At the DFT-PBEsol level, GaScO3 in Cm shows a volume of 11.7 Å³ per atom.
According to DFT (LDA), Ge<sub>2</sub>Bi<sub>2</sub>Te<sub>5</sub> in Cm has a calculated smallest direct gap of 0.379 eV.
According to DFT-PBE, a sheet of NbTe2 has a lowest optical phonon at the zone centre (negative if imaginary) of 90.48 cm⁻¹.
According to DFT-PBE, Co2NiSi6 in I4/mmm (+2% biaxial strain in the (100) plane) has a density of states within about 0.2 eV of the Fermi level of 0.270 states/eV per atom, an energy relative to the unstrained cell of 9.329 meV/atom and a mean in-plane stress, positive in tension of 5.393 GPa.
At the PBEsol+U level, ZnMgO<sub>2</sub> in R-3m (-4.5% biaxial strain in the (0001) plane) shows an energy relative to the unstrained cell of 48.02 meV/atom and a mean in-plane stress, positive in tension of -19.16 GPa.
According to DFT-PBEsol, Co<sub>3</sub>ZrB<sub>2</sub> in P6/mmm (+1% uniaxial strain along [11-20]) has a lowest optical phonon at the zone centre (negative if imaginary) of 152.1 cm⁻¹.
At the DFT-PBE level, a freestanding sheet of Nb<sub>2</sub>S<sub>3</sub>Se (remark: doubtful) shows a work function of 5.98 eV.
According to DFT-PBEsol, Ru in Fm-3m has a density of states within about 0.2 eV of the Fermi level of 1.050 states/eV per atom, a mean Fermi velocity of 6.935 10⁵ m/s, a shear modulus (Hill average) of 204.8 GPa, a Young's modulus (Hill average) of 513.3 GPa, an elastic constant C11 of 526.4 GPa and an elastic constant C12 of 256.4 GPa. Experiment gives Ru (P63/mmc) a shear modulus of 172.6 GPa and a Young's modulus of 414 GPa (static).
According to DFT-PBE, Ba<sub>2</sub>AsVO<sub>6</sub> in P4/mmm (on the lattice of Ba2SbVO6) has a net magnetic moment of 0.01 μB per atom.
At the LAK level, Al<sub>3</sub>Ni<sub>2</sub>Co in P2/m shows a density of states within about 0.4 eV of the Fermi level of 0.557 states/eV per atom.
At the DFT-r2SCAN level, Ga<sub>2</sub>In<sub>2</sub>P<sub>3</sub>As in R3m shows a lattice constant a of 4.046 Å, a lattice constant c of 39.92 Å, a density of 4.725 g/cm³ and a mean distance to the nearest neighbour of 2.439 Å.
At the r2SCAN+rVV10 level, IrNi3Ge2Si2 in Pm shows a calculated band gap of 0.00 eV.
According to DFT-PBEsol, Fe3Co2Ni7 in Amm2 (+2% uniaxial strain along [001]) has a volume of 10.7 Å³ per atom.
According to PET-OMat-S (machine-learned potential), Zn<sub>2</sub>Mg<sub>2</sub>Si<sub>4</sub>P<sub>3</sub>N<sub>5</sub> in P1 (-2% uniaxial strain along [100]) has a volume of 13.7 Å³ per atom.
According to DFT (LDA), GaCuO<sub>2</sub> in P3m1 has a net magnetic moment of 0.01 μB per atom.
According to PBE+U, InCr<sub>2</sub>LiF<sub>8</sub> in I422 has a largest spin moment on one atom of 3.821 μB.
According to DFT-PBEsol, CrZrHfN<sub>3</sub> in Imm2 (at 8 GPa) (remark: doubtful) has a volume of 10.4 Å³ per atom.
At the DFT-PBEsol level, Sn<sub>2</sub>Mn<sub>3</sub>V<sub>3</sub> in Pm (at 7.5 GPa) shows a longest distance from V to its first shell of neighbours of 3.075 Å and a change in volume of -4.715 %.
At the DFT-PBEsol level, CuBiSeO in P4/nmm (-3% biaxial strain in the (110) plane) shows a strain normal to the (110) plane of 2.856 %.
At the DFT-PBE level, Ga3AlN4 in P3m1 (-2.25% uniaxial strain along [0001]) shows an energy relative to the unstrained cell of 6.114 meV/atom and a uniaxial stress, positive in tension of -7.411 GPa.
At the DFT (LDA) level, Sn<sub>2</sub>Si<sub>3</sub> in C2/m shows a calculated smallest direct gap of 0.233 eV.
According to DFT (LDA), Mn<sub>3</sub>CuLi<sub>2</sub>O<sub>8</sub> in R-3m has a largest spin moment on one atom of 2.611 μB.
At the DFT-PBE level, Co<sub>2</sub>Ir in Immm (+1.5% biaxial strain in the (010) plane) shows a lattice constant a of 2.666 Å, a lattice constant b of 3.537 Å, a lattice constant c of 7.768 Å, a density of 14.06 g/cm³, a mean distance to the nearest neighbour of 2.550 Å and a shortest distance from Co to its first shell of neighbours of 2.542 Å.
According to MACE-MPA-0 (machine-learned potential), NiFeB<sub>2</sub> in Amm2 (-2% uniaxial strain along [010]) has an energy relative to the unstrained cell of 2.014 meV/atom and a uniaxial stress, positive in tension of -4.182 GPa.